Al2SnO4F2 in Pnma (at 300 K) was studied in r2SCAN meta-GGA, where its size of cubic forces relative to harmonic forces in per cent for classical thermal motion equals 13, its 100 × τ_4ph⁻¹/τ_total⁻¹ for heat-carrying modes equals 3 and its percentage contribution of tunneling to thermal conductivity equals 6.
orthorhombic Ba2SnSb2 in Cmc2_1 (temp. 600 K) was studied in r2SCAN+rVV10, where its size of cubic forces relative to harmonic forces in per cent for classical thermal motion equals 30, its 100 × τ_4ph⁻¹/τ_total⁻¹ for heat-carrying modes equals 11 and its percentage contribution of tunneling to thermal conductivity equals 21.
Within r2SCAN meta-GGA, BaLu2O4 in Cmcm (at 300 K) is found to have a size of cubic forces relative to harmonic forces in per cent for classical thermal motion of 16, a 100 × τ_4ph⁻¹/τ_total⁻¹ for heat-carrying modes of 7 and a percentage contribution of tunneling to thermal conductivity of 4.
Within r2SCAN meta-GGA, orthorhombic Gd2IrO6 in P2_12_12_1 (temp. 600 K) is found to have a size of cubic forces relative to harmonic forces in per cent for classical thermal motion of 22, a 100 × τ_4ph⁻¹/τ_total⁻¹ for heat-carrying modes of 7 and a percentage contribution of tunneling to thermal conductivity of 22.
MgGaF5 in P212121 (at 300 K) was studied in r2SCAN meta-GGA, where its size of cubic forces relative to harmonic forces in per cent for classical thermal motion equals 18, its 100 × τ_4ph⁻¹/τ_total⁻¹ for heat-carrying modes equals 7 and its percentage contribution of tunneling to thermal conductivity equals 15.
Within r2SCAN+rVV10, orthorhombic BaGdCuTe3 in Cmcm (temp. 600 K) is found to have a size of cubic forces relative to harmonic forces in per cent for classical thermal motion of 30, a 100 × τ_4ph⁻¹/τ_total⁻¹ for heat-carrying modes of 22 and a percentage contribution of tunneling to thermal conductivity of 22.
Within r2SCAN+U, ε-FeO(OH) in Pmn2_1 (temp. 300 K) is found to have a size of cubic forces relative to harmonic forces in per cent for classical thermal motion of 18, a 100 × τ_4ph⁻¹/τ_total⁻¹ for heat-carrying modes of 4 and a percentage contribution of tunneling to thermal conductivity of 2.
Sr2GeAsN in P21/m (at 600 K) was studied in r2SCAN meta-GGA, where its size of cubic forces relative to harmonic forces in per cent for classical thermal motion equals 25, its 100 × τ_4ph⁻¹/τ_total⁻¹ for heat-carrying modes equals 18 and its percentage contribution of tunneling to thermal conductivity equals 17.
orthorhombic TbCuB5O10 in Ibam (temp. 600 K) was studied in r2SCAN meta-GGA, where its size of cubic forces relative to harmonic forces in per cent for classical thermal motion equals 18, its 100 × τ_4ph⁻¹/τ_total⁻¹ for heat-carrying modes equals 22 and its percentage contribution of tunneling to thermal conductivity equals 33.
Within r2SCAN meta-GGA, matlockite-type PrOCl (temp. 600 K) is found to have a size of cubic forces relative to harmonic forces in per cent for classical thermal motion of 20, a 100 × τ_4ph⁻¹/τ_total⁻¹ for heat-carrying modes of 16 and a percentage contribution of tunneling to thermal conductivity of 7.
Within r2SCAN+rVV10, La2OSe2 in Pnma (at 300 K) is found to have a size of cubic forces relative to harmonic forces in per cent for classical thermal motion of 16, a 100 × τ_4ph⁻¹/τ_total⁻¹ for heat-carrying modes of 6 and a percentage contribution of tunneling to thermal conductivity of 7.
orthorhombic ordered Sr0.75Ca0.25O in Cmmm (temp. 300 K) was studied in r2SCAN meta-GGA, where its size of cubic forces relative to harmonic forces in per cent for classical thermal motion equals 15, its 100 × τ_4ph⁻¹/τ_total⁻¹ for heat-carrying modes equals 10 and its percentage contribution of tunneling to thermal conductivity equals 5.
orthorhombic K2NaAlP2 in Ibam (temp. 300 K) was studied in r2SCAN+rVV10, where its size of cubic forces relative to harmonic forces in per cent for classical thermal motion equals 23, its 100 × τ_4ph⁻¹/τ_total⁻¹ for heat-carrying modes equals 8 and its percentage contribution of tunneling to thermal conductivity equals 5.
cubic Sr3In2Ge3O12 in Ia-3d (temp. 600 K) was studied in r2SCAN meta-GGA, where its size of cubic forces relative to harmonic forces in per cent for classical thermal motion equals 22, its 100 × τ_4ph⁻¹/τ_total⁻¹ for heat-carrying modes equals 7 and its percentage contribution of tunneling to thermal conductivity equals 31.
Within r2SCAN meta-GGA, monoclinic Mg2NbN3 in C2/c (temp. 300 K) is found to have a size of cubic forces relative to harmonic forces in per cent for classical thermal motion of 13, a 100 × τ_4ph⁻¹/τ_total⁻¹ for heat-carrying modes of 4 and a percentage contribution of tunneling to thermal conductivity of 2.
rhombohedral Ba3SmInS6 in R-3c (temp. 300 K) was studied in r2SCAN+rVV10, where its size of cubic forces relative to harmonic forces in per cent for classical thermal motion equals 18, its 100 × τ_4ph⁻¹/τ_total⁻¹ for heat-carrying modes equals 4 and its percentage contribution of tunneling to thermal conductivity equals 12.
Within r2SCAN+U, orthorhombic NaNiF3 in Pnma (temp. 300 K) is found to have a size of cubic forces relative to harmonic forces in per cent for classical thermal motion of 24, a 100 × τ_4ph⁻¹/τ_total⁻¹ for heat-carrying modes of 19 and a percentage contribution of tunneling to thermal conductivity of 18.
Within r2SCAN meta-GGA, ZnGaAlS4 in I-4 (at 300 K) is found to have a size of cubic forces relative to harmonic forces in per cent for classical thermal motion of 17, a 100 × τ_4ph⁻¹/τ_total⁻¹ for heat-carrying modes of 7 and a percentage contribution of tunneling to thermal conductivity of 0.00.
Within r2SCAN meta-GGA, orthorhombic Ga5P3Te2S in Pmm2 (temp. 600 K) is found to have a size of cubic forces relative to harmonic forces in per cent for classical thermal motion of 23, a 100 × τ_4ph⁻¹/τ_total⁻¹ for heat-carrying modes of 18 and a percentage contribution of tunneling to thermal conductivity of 2.
rhombohedral Ni2MnGeO6 in R3 (temp. 300 K) was studied in r2SCAN+U, where its size of cubic forces relative to harmonic forces in per cent for classical thermal motion equals 14, its 100 × τ_4ph⁻¹/τ_total⁻¹ for heat-carrying modes equals 2 and its percentage contribution of tunneling to thermal conductivity equals 2.
orthorhombic NiFeO(PO4) in Pnma (temp. 300 K) was studied in r2SCAN+U, where its size of cubic forces relative to harmonic forces in per cent for classical thermal motion equals 14, its 100 × τ_4ph⁻¹/τ_total⁻¹ for heat-carrying modes equals 10 and its percentage contribution of tunneling to thermal conductivity equals 11.
Within r2SCAN+U, calcium-ferrite-type CaCr2O4 (temp. 300 K) is found to have a size of cubic forces relative to harmonic forces in per cent for classical thermal motion of 13, a 100 × τ_4ph⁻¹/τ_total⁻¹ for heat-carrying modes of 3 and a percentage contribution of tunneling to thermal conductivity of 3.
YScO3 in R-3 (at 300 K) was studied in r2SCAN meta-GGA, where its size of cubic forces relative to harmonic forces in per cent for classical thermal motion equals 14, its 100 × τ_4ph⁻¹/τ_total⁻¹ for heat-carrying modes equals 3 and its percentage contribution of tunneling to thermal conductivity equals 4.
Within r2SCAN meta-GGA, X1-Nd2SiO5 (temp. 300 K) is found to have a size of cubic forces relative to harmonic forces in per cent for classical thermal motion of 13, a 100 × τ_4ph⁻¹/τ_total⁻¹ for heat-carrying modes of 6 and a percentage contribution of tunneling to thermal conductivity of 14.
Within r2SCAN meta-GGA, tetragonal Zr2RuPdSb2 in I-42d (temp. 600 K) is found to have a size of cubic forces relative to harmonic forces in per cent for classical thermal motion of 18, a 100 × τ_4ph⁻¹/τ_total⁻¹ for heat-carrying modes of 8 and a percentage contribution of tunneling to thermal conductivity of 6.
cubic Er3Cu3Sb4 in I-43d (temp. 300 K) was studied in r2SCAN meta-GGA, where its size of cubic forces relative to harmonic forces in per cent for classical thermal motion equals 18, its 100 × τ_4ph⁻¹/τ_total⁻¹ for heat-carrying modes equals 5 and its percentage contribution of tunneling to thermal conductivity equals 10.
Within r2SCAN meta-GGA, tetragonal Gd2MoO6 in I4_1/acd (temp. 600 K) is found to have a size of cubic forces relative to harmonic forces in per cent for classical thermal motion of 20, a 100 × τ_4ph⁻¹/τ_total⁻¹ for heat-carrying modes of 15 and a percentage contribution of tunneling to thermal conductivity of 38.
trigonal SrZnAsO in P-3m1 (temp. 600 K) was studied in r2SCAN meta-GGA, where its size of cubic forces relative to harmonic forces in per cent for classical thermal motion equals 27, its 100 × τ_4ph⁻¹/τ_total⁻¹ for heat-carrying modes equals 11 and its percentage contribution of tunneling to thermal conductivity equals 7.
Within r2SCAN meta-GGA, Y3C4 in P4/mnc (at 300 K) is found to have a size of cubic forces relative to harmonic forces in per cent for classical thermal motion of 16, a 100 × τ_4ph⁻¹/τ_total⁻¹ for heat-carrying modes of 9 and a percentage contribution of tunneling to thermal conductivity of 14.
Within r2SCAN meta-GGA, hexagonal Rb2PdF6 in P6_3mc (temp. 300 K) is found to have a size of cubic forces relative to harmonic forces in per cent for classical thermal motion of 20, a 100 × τ_4ph⁻¹/τ_total⁻¹ for heat-carrying modes of 24 and a percentage contribution of tunneling to thermal conductivity of 24.
Within r2SCAN+rVV10, B1 BaSe (temp. 600 K) is found to have a size of cubic forces relative to harmonic forces in per cent for classical thermal motion of 27, a 100 × τ_4ph⁻¹/τ_total⁻¹ for heat-carrying modes of 27 and a percentage contribution of tunneling to thermal conductivity of 1.
Within r2SCAN meta-GGA, SrCuP2O7 in P21/c (at 600 K) is found to have a size of cubic forces relative to harmonic forces in per cent for classical thermal motion of 20, a 100 × τ_4ph⁻¹/τ_total⁻¹ for heat-carrying modes of 14 and a percentage contribution of tunneling to thermal conductivity of 41.